[B3LYP] ordered Cd0.75Zn0.25Te in I-42m, tetragonal: average volume per atom = 35.5 Å^3/atom
[r²SCAN+rVV10] La2NiZn in P21/m, monoclinic: Ep,mid/Ep,max of the three principal plasma energies = 0.98, flat-surface solar absorptance = 38 %, visible light transmittance of a film 10 nm thick = 25 %, plasmonic quality factor −ε1/ε2 at 633 nm = 0.30, optical reflectivity at a wavelength of 633 nm = 58 %, reflectivity difference ΔR between polarisations at λ = 633 nm = 8 points